Simulation summary

compound  case  functional  remark  total magnetic moment per cell [Bohr magnetons]  largest atomic spin magnetic moment [Bohr magnetons]
epsilon-FeSi  Zn_Si center, substitution level 1/16  r2SCAN+rVV10  doubtful: the moment doesn't fit the electron count, so bands are partly filled on this k-mesh  19.56  1.849